Calculated properties

ZrNb5Mo10 (space group No. 141), large pair separation by r2SCAN+D3(BJ)-ATM → mean density of states in a window of roughly ±0.4 eV centred on EF 0.603 states/eV per atom, pair binding energy (negative = bound) 0.071 eV
TiMo3S4Se4 (space group No. 156), Cl_S (site 1 of 4), substituted fraction x = 1/16 by r2SCAN+D3(BJ)-ATM → mean density of states in a window of roughly ±0.4 eV centred on EF 0.242 states/eV per atom